Task: estimate the HSE result for the F–Ti complex (F_O–Ti_Hf) in hafnon (HfSiO4) (charge 0, spin 1/2, about Cs symmetry, nucleus: O with 1 Si at 1.63 Å, 1 Ti at 2.20 Å and 1 Hf at 2.21 Å, 2.2 Å from the atom with the most spin).
Answer: principal ¹⁷O hyperfine value (smallest in size) 2.53 MHz, principal ¹⁷O hyperfine value (middle in size) 4.51 MHz, principal ¹⁷O hyperfine value (largest in size) 5.65 MHz and core-polarization part of the isotropic ¹⁷O hyperfine coupling -0.16 MHz

Task: estimate the HSE result for S on O's site in β-Ga2O3 in C2/m (charge +1, spin 1/2, on the O site with 3 Ga at a mean 1.91 Å, about C1 symmetry, nucleus: O with 4 Ga at 1.89 to 2.12 Å, 2.92 Å from the atom with the most spin) (remark: this charge is never the stable one).
Answer: principal ¹⁷O hyperfine value (smallest in size) -7.05 MHz, principal ¹⁷O hyperfine value (middle in size) -7.31 MHz, principal ¹⁷O hyperfine value (largest in size) -20.9 MHz and core-polarization part of the isotropic ¹⁷O hyperfine coupling 3.52 MHz

Task: estimate the HSE result for Cl on O's site next to Y on Zr's site in monoclinic ZrO2 in P21/c (charge -1, spin 1/2, on the O site with 3 Zr at a mean 2.09 Å, about C1 symmetry, nucleus: O with 4 Zr at 2.12 to 2.34 Å, 2.12 Å from the atom with the most spin).
Answer: principal ¹⁷O hyperfine value (smallest in size) 6.85 MHz, principal ¹⁷O hyperfine value (middle in size) 9.90 MHz, principal ¹⁷O hyperfine value (largest in size) -10.6 MHz and core-polarization part of the isotropic ¹⁷O hyperfine coupling 2.58 MHz

Task: estimate the HSE result for Ca on Y's site next to N on O's site in cubic Y2O3 in Ia-3 (charge +1, spin 1/2, on the Y site with 6 O at a mean 2.28 Å, about C1 symmetry, nucleus: O with 4 Y at 2.27 to 2.33 Å, 2.89 Å from the atom with the most spin).
Answer: principal ¹⁷O hyperfine value (smallest in size) -1.00 MHz, principal ¹⁷O hyperfine value (middle in size) -1.03 MHz, principal ¹⁷O hyperfine value (largest in size) -10.8 MHz and core-polarization part of the isotropic ¹⁷O hyperfine coupling 2.54 MHz